Compound, Space group, System, Method, Result
BaAg2Ga, "R-3m, no. 166", -, r2SCAN+D3(BJ), DOS within ~0.2 eV of EF 0.508 states/eV per atom; mean Fermi velocity ⟨vF⟩ 5.985 10⁵ m/s
Sn3CdO4, "Amm2, no. 38", -, rSCAN, DOS within ~0.2 eV of EF 0.025 states/eV per atom
C54-TiSi2, -, at 2.5 GPa, PBE, DOS within ~0.2 eV of EF 0.367 states/eV per atom
HfMo4CN4, "Imm2, no. 44", -, PBEsol, DOS within ~0.2 eV of EF 0.510 states/eV per atom
Sn3Al, P4/mmm, -, PBE+SOC, DOS within ~0.2 eV of EF 0.529 states/eV per atom
TaWS2Se2, "P3m1, no. 156", -, PBE+D3(BJ), DOS within ~0.2 eV of EF 0.430 states/eV per atom
PtNiGeSi, "Pm, no. 6", -1% biaxial strain in the (010) plane, PBE, DOS within ~0.2 eV of EF 0.355 states/eV per atom; strain energy per atom 1.691 meV/atom; mean in-plane stress σ∥ (positive = tensile) -1.922 GPa
Hf2Te3S3, -, sheet, r2SCAN, DOS within ~0.2 eV of EF 0.147 states/eV per atom
CrSi, P213, -, PBEsol, DOS within ~0.2 eV of EF 1.055 states/eV per atom
Li2NbOsS6, "R3, no. 146", -, PBE, DOS within ~0.2 eV of EF 0.648 states/eV per atom
HfZrC2, "P4/mmm, no. 123", -, r2SCAN, DOS within ~0.2 eV of EF 0.118 states/eV per atom
TaNb2C3, Amm2, -, optB88-vdW, DOS within ~0.2 eV of EF 0.813 states/eV per atom